Calculated properties

- BaPtZnIn (R3m, No. 160), (11-20)-oriented surface, 4.5 Å thick film: r2SCAN+SOC surface formation energy 0.7 J m-2
- PdIn2 (Fddd, No. 70), (100)-oriented surface, 8.2 Å thick film: DFT-PBEsol surface formation energy 0.9 J m-2
- ScGeTaO6 (P42nm, No. 102), (100)-oriented surface, 9.3 Å thick film: GAM (remark: doubtful: it includes the strain energy of another functional's geometry) surface formation energy 0.8 J m-2
- CsCl-type LuCd, (110)-oriented surface, 15.3 Å thick film: DFT-PBEsol surface formation energy 1.2 J m-2
- Ta2MoN3 (P-6m2, No. 187), (11-20)-oriented surface, 7.3 Å thick film: hybrid DFT (HSE06) (remark: doubtful: it includes the strain energy of another functional's geometry) surface formation energy 2.8 J m-2
- CsClF (I4/mmm, No. 139), (110)-oriented surface, 12.0 Å thick film: SOGGA (remark: doubtful: it includes the strain energy of another functional's geometry) surface formation energy 0.1 J m-2
- MnBiSe2Br (Pnma), (010) surface, 8.0 Å film: r2SCAN+rVV10 (remark: not the ground state; doubtful: it includes the strain energy of another functional's geometry) surface formation energy 0.5 J m-2
- ZrTi2In5 (I4/mmm, No. 139), (100)-oriented surface, 4.3 Å thick film: HSEsol (remark: doubtful: it includes the strain energy of another functional's geometry) surface formation energy 1.5 J m-2
- LaFe2Si (R-3m), (11-20) surface, 6.1 Å film: r2SCAN+rVV10 surface formation energy 1.7 J m-2
- TaNbCN (P3m1, No. 156), (11-20)-oriented surface, 7.4 Å thick film: DFT (r2SCAN) surface formation energy 2.9 J m-2
- Pd4AuZn5 (P4/mmm), (110) surface, 4.1 Å film: r2SCAN+rVV10+SOC (remark: doubtful: it includes the strain energy of another functional's geometry) surface formation energy 1.6 J m-2
- La4Bi2AsN2 (C2/m, No. 12), (010)-oriented surface, 8.3 Å thick film: PET-OMat-S (machine-learned potential) surface formation energy 0.6 J m-2
- Fe4Ni (R-3m, No. 166), (0001)-oriented surface, 10.0 Å thick film: r2SCAN+rVV10 (remark: doubtful: it includes the strain energy of another functional's geometry) surface formation energy 2.8 J m-2
- FrRb4H5 (Immm, No. 71), (100)-oriented surface, 6.4 Å thick film: DFT (r2SCAN) surface formation energy 0.3 J m-2
- PdCu2Sn2 (P-6m2, No. 187), (11-20)-oriented surface, 4.4 Å thick film: SOGGA (remark: doubtful: it includes the strain energy of another functional's geometry) surface formation energy 0.9 J m-2
- YInSnBr6 (P312, No. 149), (11-20)-oriented surface, 14.8 Å thick film: DFT (r2SCAN) surface formation energy 0.2 J m-2
- Ti3Cu2Al4 (C2/m), (010) surface, 6.4 Å film: DFT (r2SCAN) surface formation energy 1.9 J m-2
- BaMoO4 (P21/m), (100) surface, 13.8 Å film: DFT-PBEsol surface formation energy 0.4 J m-2
- Mg4IrRh3 (R-3m), (10-10) surface, 6.3 Å film: SevenNet-l3i5 (machine-learned potential) surface formation energy 1.6 J m-2
- Na3GaI4 (I4/mmm, No. 139), (100)-oriented surface, 9.6 Å thick film: DFT (r2SCAN) surface formation energy 0.1 J m-2
- ordered LaSe0.8S0.2 (I4/mmm, No. 139), (110)-oriented surface, 12.0 Å thick film: hybrid DFT (HSE06) (remark: doubtful: it includes the strain energy of another functional's geometry) surface formation energy 0.5 J m-2
- Ta2RuNiSi2 (R3m, No. 160), (11-20)-oriented surface, 8.1 Å thick film: r2SCAN+rVV10 surface formation energy 2.8 J m-2
- TlCl (Fm-3m, No. 225), (001)-oriented surface, 19.0 Å thick film: DFT (r2SCAN) surface formation energy 0.1 J m-2
- Ag4SnSb (P4/mmm), (110) surface, 10.5 Å film: hybrid DFT (HSE06) (remark: doubtful: it includes the strain energy of another functional's geometry) surface formation energy 0.3 J m-2
- HfTiAuCu (P4mm, No. 99), (110)-oriented surface, 11.6 Å thick film: MACE-MPA-0 (machine-learned potential) surface formation energy 1.5 J m-2
- Ir5Rh4 (I4/mmm, No. 139), (100)-oriented surface, 16.1 Å thick film: hybrid DFT (HSE06) (remark: doubtful: it includes the strain energy of another functional's geometry) surface formation energy 2.9 J m-2
- BaRhCu2 (R-3m, No. 166), (11-20)-oriented surface, 6.4 Å thick film: rev-vdW-DF2 (remark: doubtful: it includes the strain energy of another functional's geometry) surface formation energy 1.2 J m-2
- PtSeTe (P21/m), (010) surface, 3.9 Å film: DFT (r2SCAN) (remark: doubtful: it includes the strain energy of another functional's geometry) surface formation energy 0.6 J m-2
- Sr2CuCrO3S (P4/nmm, No. 129), (100)-oriented surface, 3.9 Å thick film: hybrid DFT (HSE06) surface formation energy 0.9 J m-2
- Fe5Sn (P-3m1), (10-10) surface, 7.1 Å film: DFT-PBEsol surface formation energy 2.3 J m-2
- ZrPtGe (P63mc, No. 186), (11-20)-oriented surface, 6.4 Å thick film: hybrid DFT (HSE06) (remark: doubtful: it includes the strain energy of another functional's geometry) surface formation energy 2.1 J m-2
- ordered SnS0.2Se0.8 (C2/m, No. 12), (100)-oriented surface, 18.1 Å thick film: DFT (r2SCAN) (remark: doubtful: the cells may differ in a second way, such as a distortion that only some of them made, so their differences needn't come from the stated change) surface formation energy 0.2 J m-2